otherwise H-terminated Ge(001)-(2×1), reaction GeH3Cl(g) → GeH3* + Cl* (dissociative adsorption) at the two atoms of one dimer (bare Ge and bare Ge), cell cross-section 2.56 nm² parallel to the surface by HSE06-D3(BJ)//r²SCAN+rVV10 with a ωB97M-V cluster correction (remark: not checked against measurements) → energy of adsorption before reaction, with negative values for bound states -0.77 eV, reaction energy ΔE, separated reactants → product -2.11 eV
H-covered Si(110) surface, apart from the reacting sites, reaction Ga(CH3)3(g) → Ga(CH3)2* + CH3* (dissociative adsorption) at two top atoms that face each other across a trough (bare Si and bare Si), cell cross-section 1.25 nm² parallel to the surface by r²SCAN+rVV10 (remark: not checked against measurements) → energy of adsorption before reaction, with negative values for bound states -0.44 eV, reaction energy ΔE, separated reactants → product -2.86 eV